First-principles data

amorphous ternary oxide containing gallium and zinc in a mole ratio of 1 to 5, H atom (of a hydroxyl; nearest O at 0.970 and 2.86 Å; its O has Zn at 2.06 Å (which has 4 O), Zn at 2.14 Å (5 O), Ga at 2.15 Å (5 O)) at interstitial H (charge +1; as a hydroxyl; nearest metals Zn at 2.5 Å, Zn at 2.5 Å, Ga at 2.7 Å, Zn at 2.9 Å and Zn at 3.3 Å); LAK on r2SCAN geometries (remark: such values missed their lab check, which had only other elements; a learned potential made the glass); nuclear quadrupole coupling constant C_Q of ²H 0.296 MHz; EFG tensor asymmetry 0.02
amorphous In-Zn oxide (In:Zn = 1:2), H atom (neighbours Zn at 1.67 Å (which has 3 O), Zn at 1.70 Å (3 O); nearest O at 2.61 and 2.81 Å) at an O vacancy holding one H (charge +1; as H on metal; the missing O was bonded to 1 In and 3 Zn; nearest metals Zn at 1.9 Å, Zn at 2.0 Å, In at 2.3 Å, Zn at 2.6 Å and Zn at 3.4 Å); LAK on r2SCAN geometries (remark: such values missed their lab check, which had only other elements; a learned potential made the glass); nuclear quadrupole coupling constant C_Q of ²H 0.058 MHz; EFG tensor asymmetry 0.38
amorphous ternary oxide containing indium and zinc in a mole ratio of 1 to 5, H atom (of a hydroxyl; nearest O at 0.976 and 1.94 Å; its O has Zn at 2.06 Å (which has 4 O), Zn at 2.14 Å (5 O), Zn at 2.15 Å (4 O)) at interstitial H (charge -1; as a hydroxyl; nearest metals Zn at 2.4 Å, Zn at 2.5 Å, Zn at 2.7 Å, Zn at 2.8 Å and In at 2.8 Å); HSE06 on r2SCAN geometries (remark: such values missed their lab check, which had only other elements; a learned potential made the glass; it may ionize in a larger cell; metals trap two of the electrons, and in HSE06 such forms are almost never as stable as charge +1; includes a lasting rearrangement of the glass); nuclear quadrupole coupling constant C_Q of ²H 0.260 MHz; EFG tensor asymmetry 0.03
amorphous Ga₂O₃ (a-Ga₂O₃), H atom (of a hydroxyl; nearest O at 0.988 and 1.63 Å; its O has Ga at 1.96 Å (which has 5 O), Ga at 1.99 Å (5 O)) at interstitial H (charge -1; as a hydroxyl; nearest metals Ga at 2.4 Å, Ga at 2.6 Å, Ga at 2.6 Å, Ga at 2.7 Å and Ga at 2.8 Å); HSE06 on r2SCAN geometries (remark: such values missed their lab check, which had only other elements; a learned potential made the glass; metals trap two of the electrons; includes a lasting rearrangement of the glass); nuclear quadrupole coupling constant C_Q of ²H 0.218 MHz; EFG tensor asymmetry 0.04